DFT results

Calculations on a substitutional Mn impurity at the Ga site (MnGa) in MAX-phase GaTi2C (on 1 of 8 sublattice sites) with r²SCAN+rVV10 yield a density of states within about 0.4 eV of the Fermi energy of 0.425 states/eV per atom, a near-E_F spin polarization of 4.80 %, a total spin moment per cell of 3.697 μB and a largest single-site spin moment (m_max) of 4.137 μB.